Task: estimate the r²SCAN + transition-state theory with r²SCAN vibrations result for Cu$_3$Al (Pmmn) (Al content 0.2 at.% above stoichiometry, b axis longer than a) (remark: this method missed its lab check on diffusion in compounds; leaves out a mechanism that could be faster; a lower path may exist).
Answer: Arrhenius activation energy at 300 °C of the net-transport (not tracer) diffusivity of Cu (along a) 1.83 eV, log10 of the net-transport (not tracer) diffusivity of Cu in cm²/s at 100 °C (along a) -26.8, log10 of the net-transport (not tracer) diffusivity of Cu in cm²/s at 300 °C (along a) -18.2, log10 of the net-transport (not tracer) diffusivity of Cu in cm²/s at 400 °C (along a) -15.8, prefactor of the net-transport (not tracer) diffusivity of Cu (along a) 0.009 cm²/s and activation volume of the net-transport (not tracer) diffusivity of Cu (along a) 0.83 atomic volumes

Task: estimate the r²SCAN + transition-state theory with r²SCAN vibrations result for CuAl (C2/m) (0.2 at.% Al-rich, unit cell with β = 125°) (remark: this method missed its lab check on diffusion in compounds; leaves out a mechanism that could be faster; a lower path may exist).
Answer: Arrhenius activation energy at 300 °C of the net-transport (not tracer) diffusivity of Cu (along c) 1.60 eV, log10 of the net-transport (not tracer) diffusivity of Cu in cm²/s at 100 °C (along c) -24.4, log10 of the net-transport (not tracer) diffusivity of Cu in cm²/s at 300 °C (along c) -16.8, log10 of the net-transport (not tracer) diffusivity of Cu in cm²/s at 400 °C (along c) -14.7, prefactor of the net-transport (not tracer) diffusivity of Cu (along c) 0.002 cm²/s and activation volume of the net-transport (not tracer) diffusivity of Cu (along c) 0.60 atomic volumes